Computed values

| Formula | Space group | System | Method | Average strain perpendicular to the loading direction [%] |
|---|---|---|---|---|
| 1T-HfTe2 | P-3m1 | -1.6% uniaxial strain along [11-20] | r2SCAN+D3(BJ) | 0.303 |